DFT results

At the RPA+ on r2SCAN's orbitals level, the Cl–vacancy pair moving on the O sublattice in magnesium oxide (rock-salt, triply positive) (remark: this method missed its lab check) shows an E_mig for diffusion in three dimensions of 2.14 eV.
According to r2SCAN, hole self-trapping in Ge5 Si11 in Cm (remark: no self-trapped carrier was found) has a trapping energy of 0.00 eV.